the gas-phase dissociative ionization e⁻ + AgCl(PH3) → AgCl⁺ + PH3 + 2 e⁻; ωB97M-V//ωB97X-D3(BJ) (remark: not checked against measurements); reaction threshold energy from thermochemistry at 0 K: 11.08 eV
gas-phase ion-pair formation e⁻ + BH3(thf) → BH2(thf)⁺ + H⁻ + e⁻, thf: tetrahydrofuran; B2GP-PLYP-D3(BJ)//ωB97X-D3(BJ) (remark: not checked against measurements); reaction threshold energy from thermochemistry at 0 K: 8.30 eV